First-principles data

AuPt$_2$ (P$\bar{3}$m1), in the unit cell of IrPt$_2$ / LDA / mean density of states in a window of roughly ±0.2 eV centred on E$_F$ 1.125 states/eV per atom / Fermi-surface average of v$_F$ 4.386 10⁵ m/s
YScV$_2$O$_8$ (I$\bar{4}$) / AM05 / volume 11.1 Å³/atom
selenium dioxide (Fdd2) / PBEsol / mass per unit volume 4.417 g/cm³ / average nearest-neighbour interatomic distance 1.720 angstrom / unit cell dimension b 9.927 angstrom / unit-cell edge length c 4.300 angstrom / average Se-site bond length (4 nearest neighbors) 1.894 angstrom; vs measured: SeO2 (selenolite, tetragonal, P42/mbc): density = 4.161 g/cm³ (299 K, X-ray diffraction)
CrAu$_2$Pd (P4/mmm) / MACE-MPA-0 (machine-learned potential) (remark: without LO-TO splitting) / maximum zone-center phonon frequency (no LO-TO splitting) 189 cm-1
Pt$_2$Pd$_2$CoNi$_3$ (C2/m) / EAM (force field) / volume 12.8 Å³/atom
Pd3Cu (I4/mmm) / r2SCAN+SOC / mean density of states in a window of roughly ±0.2 eV centred on E$_F$ 1.274 states/eV per atom / Fermi-surface average of v$_F$ 2.454 10⁵ m/s
LiSrSb (P4/nmm) / PBEsol / C33 47.93 GPa / C44 26.42 GPa / Poisson's ratio (Hill) 0.216 / longitudinal sound velocity v$_l$ (polycrystalline) 3.970 km/s / transverse sound velocity v$_t$ of the polycrystalline aggregate 2.388 km/s / θ$_D$^el 262.1 K
Co$_2$AuCu (P4/mmm) / PET-OMat-S (machine-learned potential) / compression modulus 167 GPa
SnGe$_8$Si$_3$ (P3m1) / PBEsol / lowest zone-center optical phonon frequency (negative if imaginary) 38.41 cm-1
MgLu$_2$Zn (Fm$\bar{3}$m) / MACE-MPA-0 (machine-learned potential) (remark: without LO-TO splitting) / maximum zone-center phonon frequency (no LO-TO splitting) 194 cm-1
silicon phosphide (R$\bar{3}$m) / rev-vdW-DF2 / lowest zone-center optical phonon frequency (negative if imaginary) 106.8 cm-1 / average lattice thermal conductivity at 300 K 64.35 W/(m K) / basal-plane (⊥ c) lattice thermal conductivity at T = 300 K 93.84 W/(m K) / c-axis lattice thermal conductivity at 300 K 5.374 W/(m K) / isotopically pure lattice thermal conductivity κ$_{pure}$ at 300 K, averaged over x, y and z 66.01 W/(m K)
Ti$_4$AsN$_2$S (P$\bar{6}$m2) / PBEsol / compression modulus 198 GPa
Cs$_2$Li$_2$Cd$_2$TeSe$_3$ (C2) / HSE06 / average distance from Te to its 4 nearest neighbors 2.845 angstrom / average distance from Se to its 4 nearest neighbors 2.675 angstrom
CoAl$_2$Si (P6$_3$/mmc) / rMS-RPBEl / E$_f$ -0.26 eV per atom
TiCuGe (P$\bar{6}$2m) / PBEsol / mean density of states in a window of roughly ±0.2 eV centred on E$_F$ 0.815 states/eV per atom / G$_{VRH}$ 82.10 GPa / Hill-averaged Young's modulus 208.4 GPa / C11 243.2 GPa / C12 90.72 GPa / C13 115.6 GPa
MoPdGe (P$\bar{6}$2m) / PBEsol / lowest zone-center optical phonon frequency (negative if imaginary) 64.39 cm-1